First-principles data

formula & symmetry & functional & result & expt. \\
\hline
Sr3AlP3 & Pnma & r²SCAN & crystal density 3.44 g/cm3; cohesive energy 3.97 eV atom⁻¹ & - \\
potassium bisulfide (KHS) & I4/m, No. 87 & r²SCAN+rVV10 & crystal density 2.01 g/cm3; energy above the lowest-energy combination of other phases 10 meV per atom; cohesive energy 3.02 eV atom⁻¹ & KHS (hexagonal, R-3m): density = 1.69 g/cm³ (298 K) \\
V2Au4Al2C & P-3m1, No. 164 & r²SCAN & crystal density 11.99 g/cm3; cohesive energy 4.52 eV atom⁻¹; density of states at the Fermi level 0.366 per eV per atom & - \\
TaOF3 & Immm & r²SCAN & crystal density 6.47 g/cm3; cohesive energy 6.00 eV atom⁻¹ & - \\